According to r2SCAN+rVV10, monoclinic Pd2TaSe3 (P2_1/m, #11) has a shortest Pd–Se bond length of 2.46 Å and a shortest Ta–Se bond length of 2.54 Å.
According to r²SCAN, orthorhombic Ir2RhV (Amm2, #38) has a shortest V–Ir bond length of 2.65 Å and a shortest V–Rh bond length of 2.66 Å.
At the r²SCAN level, Ba5AgZn4 (P4/mmm) shows a shortest Ba–Zn bond length of 3.53 Å and a shortest Ba–Ag bond length of 3.55 Å.
According to r²SCAN, orthorhombic ordered K0.5Li0.5PuO2 (Cmcm, #63) has a shortest Li–O bond length of 1.91 Å, a shortest Pu–O bond length of 2.32 Å and a shortest K–O bond length of 2.92 Å.
At the r²SCAN level, ErYO2Te (P21/m) shows a shortest Er–O bond length of 2.19 Å, a shortest Y–O bond length of 2.24 Å and a shortest Er–Te bond length of 3.14 Å.
At the r²SCAN level, monoclinic MoSnCa2O6 (P2_1/c, #14) shows a shortest Mo–O bond length of 2.01 Å, a shortest Sn–O bond length of 2.04 Å and a shortest Ca–O bond length of 2.33 Å.
At the r²SCAN level, rhombohedral AuCuPt2 (R-3m, #166) shows a shortest Pt–Cu bond length of 2.62 Å and an Au–Au nearest-neighbor distance of 2.77 Å.
According to r²SCAN, tetragonal GaZn2Cu5 (I4/mmm, #139) has a shortest Cu–Zn bond length of 2.55 Å, a Cu–Cu nearest-neighbor distance of 2.56 Å and a shortest Cu–Ga bond length of 2.56 Å.
According to r2SCAN+rVV10, monoclinic Zr2GaTe4 (P2/m, #10) has a shortest Zr–Te bond length of 2.91 Å and a shortest Ga–Te bond length of 3.11 Å.
At the r2SCAN+rVV10 level, NaAg2InBr6 (R3) shows a shortest In–Br bond length of 2.69 Å, a shortest Ag–Br bond length of 2.77 Å and a shortest Na–Br bond length of 2.87 Å.
At the r2SCAN+rVV10 level, K2CaCdSb2 (P-4m2) shows a shortest Ca–Sb bond length of 3.05 Å, a shortest Cd–Sb bond length of 3.05 Å and a shortest K–Sb bond length of 3.60 Å.
At the r²SCAN level, tetragonal Zn2AuCa4 (I4/mmm, #139) shows a shortest Ca–Au bond length of 3.15 Å and a shortest Ca–Zn bond length of 3.15 Å.